First-principles data

At the r2SCAN level, a neutral Zn interstitial in Y3Zn [P4/mmm] (32-atom cell, Y-rich) shows an E_f of 0.95 eV.

According to r2SCAN+SOC, Ca3Ga2Ge4 [C2/m] (remark: doubtful: it includes the strain energy of another functional's geometry) has a ΔHf of -0.55 eV atom⁻¹.

According to LDA, BaPtAuBiSb [P2_1/m] has a mean density of states in a window of roughly ±0.2 eV centred on EF of 0.355 states/eV per atom.

At the PBEsol level, Nb4W5Mo [P4/mmm] shows a bulk modulus of 261 GPa.

According to r2SCAN+SOC, LaCuZnGa2(1 0 0) [I-4m2] (4.3 Å thick) has a surface energy γ of 1.31 J/m².

According to LDA, a 2D slab of MnAsSe4 [C2/m] (1-layer-thick film) has a mean density of states in a window of roughly ±0.2 eV centred on EF of 0.385 states/eV per atom, a spin polarisation of the electronic states near the Fermi level of 15.26 % and a largest single-site spin moment (m_max) of 2.626 μ_B.

At the LDA level, a B_Si center (site 2 of 3) in TiSi3O8 [P3] (1 out of 9) shows a cell spin magnetic moment of 1 μ_B and a largest single-site spin moment (m_max) of 0.188 μ_B.

At the PBEsol level, ordered MgSe0.5Te0.5(1 1 0) [I-42d] (4.4 Å thick) shows an EA of 3.22 eV.

According to MACE-MPA-0 (machine-learned potential), the (100) surface of Cs3PtO4 [I4/mmm] (10.1 Å film) has a surface energy γ of 0.41 J/m².

According to HSEsol, an Al_As center (site 2 of 2) in Sc8As3Se4 [C2/m] (1 out of 6) has a mean density of states in a window of roughly ±0.4 eV centred on EF of 0.370 states/eV per atom.

At the BLYP level, a Pb_Al center in Ni4Al [C2/m] (1 out of 6) (remark: doubtful: it includes the strain energy of another functional's geometry) shows a substitution energy of 3.42 eV.

At the LDA level, a 2D slab of ordered ScSBr0.5I0.5 [Pmm2] (1-layer-thick film) (remark: doubtful) shows an EA of 4.56 eV.